Compound, Space group, Case, Method, Remark, Result
(001)-oriented antimony selenobromide surface, #62, -, r2SCAN+D4, -, surface formation energy 0.23 J/m²
BaPbSe₂, #227, substitutional K on the Ba site (K_Ba), "r2SCAN, against HSE06's band edges", with a trapped carrier that spread in a larger cell, acceptor charge transition level referenced to the VBM 0.37 eV; depth ΔE of the deepest defect level from the closer of Ec and Ev 0.37 eV
Ba₂O(O₂), #12, -, HSE06, -, calculated band gap 3.96 eV
MoAlSi, P3212, (11-21) surface, the study of adsorption in HSE06+D4 (starting from r2SCAN's structures), -, HSE06-D4 Ead of H -0.69 eV; HSE06-D4 Ead of N -1.16 eV; ΔE_H* − ΔE_N* at the HSE06-D4 level 0.48 eV